DFT results

Task: estimate the DFT-HSE06 result for Ba3SrPb2S8 (C2, monoclinic).
Answer: minimum optical phonon frequency ω_min at the Γ point (imaginary modes negative) 46.57 cm⁻¹

Q: What does PET-MAD-S 1.6 (machine-learned potential) give for Hf2SnN (R-3m, rhombohedral) (on the lattice of Ti2SnN)?
A: The minimum optical phonon frequency ω_min at the Γ point (imaginary modes negative) is 113.2 cm⁻¹.